Computed values

Crystal & Symmetry & System & Theory & Remark & Result \\
\hline
Ti$_4$TaRu$_3$Al$_2$ & No. 99 & Ru$_{\mathrm{Al}}^{0}$ (next to 4 Al, 2 Ru and 8 Ti), 40 atoms/cell & BEEF-vdW & - & density of electronic states g(E) within roughly 0.4 eV on either side of the Fermi level 0.820 states/eV per atom \\
Mg$_3$Zn$_8$Al & No. 8 & - & DFT (LDA) & - & density of electronic states g(E) within roughly 0.4 eV on either side of the Fermi level 0.284 states/eV per atom \\
L10 CoPt & P4/mmm & Pb substituting for Co, 1 in 16 & DFT-HSE06 & doubtful: the cells may be in different spin or electronic states, so their differences needn't come from the stated change & density of electronic states g(E) within roughly 0.4 eV on either side of the Fermi level 0.344 states/eV per atom; electron spin polarization in an energy window around E$_F$ -35.58 %; total magnetic moment per cell 37.08 Bohr magnetons; highest spin moment of any atom 2.428 Bohr magnetons \\
W$_{11}$Mo$_5$ & No. 6 & V$_{\mathrm{W}}^{0}$ (site 3 of 8), 32 atoms/cell & DFT-r2SCAN & - & density of electronic states g(E) within roughly 0.4 eV on either side of the Fermi level 0.474 states/eV per atom \\
SrPdAu$_4$ & No. 187 & Na$_{\mathrm{Sr}}$, 1/6 substitution & DFT-PBEsol & doubtful & density of electronic states g(E) within roughly 0.4 eV on either side of the Fermi level 0.236 states/eV per atom \\
Ca$_8$Pd$_6$CuAg & No. 42 & - & DFT-r2SCAN & - & density of electronic states g(E) within roughly 0.4 eV on either side of the Fermi level 0.338 states/eV per atom; enthalpy of mixing ΔH$_{mix}$ from the Pmm2 end members Ca$_4$Pd$_3$Cu and Ca$_4$Pd$_3$Ag 0.860 meV per atom \\
Y8NSe3S3 & R-3m & - & MVS & - & density of electronic states g(E) within roughly 0.4 eV on either side of the Fermi level 0.334 states/eV per atom \\
Ge$_8$Si$_5$C$_3$ & No. 8 & - & vdW-DF-cx & - & density of electronic states g(E) within roughly 0.4 eV on either side of the Fermi level 0.130 states/eV per atom \\